When Pd3ZnRb2F12 (space group C2/m) is calculated with hybrid DFT (HSE06), the calculated band gap is 0.00 eV.

When PtNiLi4O6 (space group C2) is calculated with hybrid DFT (HSE06), the calculated band gap is 2.20 eV.

We ran hybrid DFT (HSE06) on SnSc3Te2 (space group C2/m) and found that its calculated band gap is 0.00 eV.

When LaTlSiSe4 (space group P2_1/m) is calculated with r²SCAN+rVV10, the calculated band gap is 2.17 eV.

We ran hybrid DFT (HSE06) on Ru2NaK3O8 (space group C2/c) and found that its calculated band gap is 2.59 eV.

We ran DFT (r2SCAN) on Tm2SmNa3O6 (space group C2/m) (remark: 4f levels left out) and found that its calculated band gap is 4.92 eV.

When HfNa2Te3O12 (space group R-3m) is calculated with hybrid DFT (HSE06), the calculated band gap is 3.47 eV.

When InPb2KBr6 (space group R3) is calculated with hybrid DFT (HSE06), the calculated band gap is 3.27 eV.

When Na3PbF7 (space group Cm) is calculated with hybrid DFT (HSE06), the calculated band gap is 5.01 eV.

We ran hybrid DFT (HSE06) on TlFeSe2 (space group C2/m) and found that its calculated band gap is 1.67 eV. In experiments on it, the band gap is 0.68 eV (electrical conductivity vs temperature).

We ran hybrid DFT (HSE06) on BeNdRbF6 (space group P2_1/m) (remark: 4f levels left out) and found that its calculated band gap is 9.59 eV.

We ran hybrid DFT (HSE06) on LiAlBr4 (space group I-4) and found that its calculated band gap is 5.72 eV.

When MgCaAsCl (space group R-3m) is calculated with hybrid DFT (HSE06), the calculated band gap is 2.64 eV.

When MnGaIBr4 (space group P-1) is calculated with r²SCAN+U+rVV10, the calculated band gap is 2.59 eV.

When Li3ReO4 (space group P2/c) is calculated with DFT (r2SCAN), the calculated band gap is 0.30 eV.

When PtCu2Br5 (space group P1) is calculated with hybrid DFT (HSE06), the calculated band gap is 0.85 eV.